{"compound": "N2SiTi3", "space_group": "P63/mmc", "system": "interstitial P atom (P_i)", "method": "r2SCAN meta-GGA", "P binding energy (one added atom) [eV]": -2.06, "relaxation volume of one P interstitial [Å³]": 11.6, "net cell magnetic moment change ΔM for one added P atom [μB]": 0.00}
{"compound": "L12 AgCu3", "system": "interstitial P atom (P_i)", "method": "r2SCAN meta-GGA", "P binding energy (one added atom) [eV]": -0.36, "relaxation volume of one P interstitial [Å³]": 19.0, "net cell magnetic moment change ΔM for one added P atom [μB]": 0.00}
{"compound": "C3GaTi2Zr2", "space_group": "P63/mmc", "system": "interstitial P atom (P_i)", "method": "r2SCAN meta-GGA", "remark": "with the framework broken", "P binding energy (one added atom) [eV]": 0.69}
{"compound": "alpha-Si3N4", "space_group": "P31c", "system": "interstitial P", "method": "r2SCAN meta-GGA", "P binding energy (one added atom) [eV]": -5.61, "relaxation volume of one P interstitial [Å³]": 7.1, "net cell magnetic moment change ΔM for one added P atom [μB]": 1}
{"compound": "Rh17S15", "space_group": "Pm-3m", "system": "interstitial P", "method": "r2SCAN meta-GGA", "P binding energy (one added atom) [eV]": 0.56, "relaxation volume of one P interstitial [Å³]": 10.6, "net cell magnetic moment change ΔM for one added P atom [μB]": 0.00}
{"compound": "Nb2O3", "space_group": "C2/c", "system": "interstitial P", "method": "r2SCAN meta-GGA", "remark": "with the framework broken", "P binding energy (one added atom) [eV]": -3.96}
{"compound": "GeMn5Si2", "space_group": "Amm2", "system": "interstitial P atom (P_i)", "method": "r2SCAN meta-GGA", "P binding energy (one added atom) [eV]": 0.11, "relaxation volume of one P interstitial [Å³]": 8.6, "net cell magnetic moment change ΔM for one added P atom [μB]": -1.3}
{"compound": "Cd3MgTe4", "space_group": "Amm2", "system": "interstitial P atom (P_i)", "method": "r2SCAN+rVV10", "P binding energy (one added atom) [eV]": -2.45, "relaxation volume of one P interstitial [Å³]": 19.7, "net cell magnetic moment change ΔM for one added P atom [μB]": 1}
{"compound": "C4HfNb3", "space_group": "Pm-3m", "system": "interstitial P atom (P_i)", "method": "r2SCAN meta-GGA", "remark": "with one C atom pushed out of its site", "P binding energy (one added atom) [eV]": -4.74, "relaxation volume of one P interstitial [Å³]": 20.7}
{"compound": "IrPt2", "space_group": "P-3m1", "system": "interstitial P atom (P_i)", "method": "r2SCAN meta-GGA", "P binding energy (one added atom) [eV]": -0.82, "relaxation volume of one P interstitial [Å³]": 19.5, "net cell magnetic moment change ΔM for one added P atom [μB]": 0.00}